Computed values

compound & symmetry & system & theory & remark & result \\
\hline
LaPdSbO$_{6}$(10-10) surface & P-31c, #163 & terminated by a half-occupied layer of La$_{2}$O$_{4}$, with PdSb beneath, from the bulk band edges & r²SCAN & - & ionization potential 6.14 eV \\
Ti3O3N2 & Cmcm & Ti vacancy, site 4c at 0 0.2 0.25, in equilibrium with the phases into which the crystal would decompose & r2SCAN with HSE06 band edges & further charges may be stable & formation energy with Fermi level in mid gap 3.62 eV \\
VO(S$_{2}$O$_{7}$)(SO$_{4}$) & P-1, #2 & (0 0 1) slab, O-terminated, with 2 O beneath, from the bulk band edges & r2SCAN+rVV10 & The electron affinity lies outside the usual range, so it may be wrong & electron affinity 9.04 eV \\
Ga$_{2}$TeSe$_{4}$ & I4/m, #87 & As$_{Se}$ center & HSE & - & transition level above valence band (+1/0) 0.18 eV; transition level below conduction band (+1/0) 2.02 eV; transition level above valence band (0/-1) 0.45 eV; transition level below conduction band (0/-1) 1.75 eV \\
orthorhombic La$_{2}$TiO$_{5}$ & - & v$_{O}$ center, growth environment most conducive to this defect, lattice site 4c (0.26, 0.25, 0.38) & r2SCAN with HSE06 band edges & further charges may be stable & formation energy with Fermi level at valence band top (charge +2) -7.50 eV; formation energy with Fermi level at valence band top (charge +1) -3.46 eV; formation energy with Fermi level at valence band top (charge 0) 0.59 eV \\
α-quartz SiO$_{2}$ & - & As$_{Si}$-v$_{O}$ & PBE0 & As_Si–v_O(+3) may not be converged; the host may rearrange around As_Si–v_O(+2); As_Si–v_O(+2) may not be converged; at or just beyond a band edge in HSE06 & transition level above valence band (+3/+2) 0.13 eV; transition level below conduction band (+3/+2) 8.42 eV \\
ZnO & - & Cu$_{Zn}$-H$_{i}$ & r²SCAN & - & binding energy (positive if they attract) (Cu_Zn(0) + H_i(+1) → Cu_Zn–H_i(+1)) 0.62 eV \\
NaDySe2 & R-3m & Mg on Dy's site & r2SCAN+rVV10 with HSE06 band edges & further charges may be stable & zero phonon line (electron capture at charge 0) 2.31 eV \\
SrCaSn(1 0 0) surface & Pnma, #62 & Sr-terminated, with Ca beneath, from the bulk band edges & r²SCAN & - & electron affinity 1.72 eV \\
Ba$_{2}$SnTe$_{2}$Se$_{2}$(0 1 0) surface & P2$_{1}$/m, #11 & Se-terminated, with Ba$_{2}$SnTe$_{2}$ beneath, from the bulk band edges & r2SCAN+rVV10 & - & electron affinity 4.32 eV \\
Hg2BeTe3 & Cmc21 & F on Te's site, site 8b at 0.15 0.19 0.39 & HSE & - & transition level above valence band (+1/-1) 0.80 eV; transition level below conduction band (+1/-1) 0.42 eV \\
NiFeO(PO$_{4}$) & Pnma, #62 & - & r2SCAN+U & - & nearest neighbours (P–O) 1.52 Å; nearest neighbours (Fe–O) 1.89 Å; nearest neighbours (Ni–O) 2.04 Å \\